Calculated properties

When the transition state of the gas-phase protolysis MoO2F2 + HI → MoO2FI + HF (singlet path) is calculated with ωB97X-D3(BJ), the modulus of the imaginary frequency ω‡ is 800 1/cm and the overall charge on the first reactant's atoms by Hirshfeld (stockholder) partitioning is -0.14 e. When the transition state of the gas-phase reaction Al(CH3CH(CH3)O)(CH3)2 + SiH3OSiOSiH3 → Al(Si(CH3)(OSiH3)2)(CH3CH(CH3)O)(CH3) (singlet path; second reactant: a molecular model of a twofold Si, which is a silylene; surface modeled: silica) is calculated with ωB97X-D3(BJ), the modulus of the imaginary frequency ω‡ is 171 1/cm and the overall charge on the first reactant's atoms by Hirshfeld (stockholder) partitioning is -0.06 e. We ran ωB97X-D3(BJ) on the transition state of the gas-phase protolysis Al(CH3)3 + HI → Al(CH3)2I + CH4 (singlet path) and found that its modulus of the imaginary frequency ω‡ is 493 1/cm and its overall charge on the first reactant's atoms by Hirshfeld (stockholder) partitioning is -0.07 e. We ran ωB97X-D3(BJ) on the gas-phase [Si(OCH$_{3}$)$_{3}$(CH$_{2}$CH$_{2}$CH$_{3}$)···Si(OH)$_{2}$(OSiH$_{3}$)$_{2}$]‡ transition state en route to Si(OCH$_{3}$)$_{2}$(CH$_{2}$CH$_{2}$CH$_{3}$)(OSi(OH)(OSiH$_{3}$)$_{2}$) + CH$_{3}$OH (singlet path; second reactant: a molecular model of a geminal silanol; surface modeled: silica) and found that its modulus of the imaginary frequency ω‡ is 844 1/cm and its overall charge on the first reactant's atoms by Hirshfeld (stockholder) partitioning is 0.13 e. We ran ωB97X-D3(BJ) on the transition state of the gas-phase oxidative addition Ru(dmbd)(CO)2 + CH4 → RuH(dmbd)(CH3)(CO)2 (singlet path, step 2 of 2; dmbd: 2,3-dimethylbutadiene) and found that its modulus of the imaginary frequency ω‡ is 746 1/cm and its overall charge on the first reactant's atoms by Hirshfeld (stockholder) partitioning is 0.11 e. When the saddle point for gas-phase formation of CH$_{3}$SiH$_{2}$SiH(CH$_{3}$)CH$_{3}$ from SiH(CH$_{3}$)$_{3}$ and SiH$_{2}$ by insertion (via the spin-singlet route) is calculated with ωB97X-D3(BJ), the modulus of the imaginary frequency ω‡ is 374 1/cm and the overall charge on the first reactant's atoms by Hirshfeld (stockholder) partitioning is 0.08 e. We ran ωB97X-D3(BJ) on the transition state of the gas-phase reaction HfCpCl3 + cyclo[CH2SiH2CH2SiH2] → Hf(CH2SiH2CH2SiH2(cyclo[CHCHCHCHCH]))Cl3 (singlet path; second reactant: a molecular model of a carbosilane ring of two Si; surface modeled: a low-k organosilicate) (remark: another of the model's groups binds in the highest saddle, which may lie too low) and found that its modulus of the imaginary frequency ω‡ is 149 1/cm, its d(Hf–H) of the shorter extra bond linking the two reactants is 2.15 Å, its bond order (Mayer) of the shorter extra hafnium–hydrogen bond joining the two reactants is 0.23, its Hf–H bond length for the longer additional bond between the two reactants is 2.27 Å, its bond order (Mayer) of the longer extra hafnium–hydrogen bond joining the two reactants is 0.13 and its length of the additional Hf-Si bond between the two reactants is 2.82 Å. We ran ωB97X-D3(BJ) on the transition state of the gas-phase oxidative addition Ru(acac)2(CO) + HCl → RuH(acac)2Cl(CO) (singlet path; acac: acetylacetonate) and found that its modulus of the imaginary frequency ω‡ is 214 1/cm, its length of the additional C-H bond between the two reactants is 1.40 Å, its C-H Mayer bond order (extra bond between the reactants) is 0.34 and its overall charge on the first reactant's atoms by Hirshfeld (stockholder) partitioning is 0.29 e.